Simulation summary

crystal; space group; system; method; result; experimental value
cubic perovskite AgMgF₃; #221; lattice parameters set to NaMgF₃ values; DFT-PBEsol; bulk modulus K 91 GPa; -
zinc-blende AlAs; F-43m; -; DFT-PBEsol; static εr 11.6; static permittivity = 10.1 (zincblende, 298 K)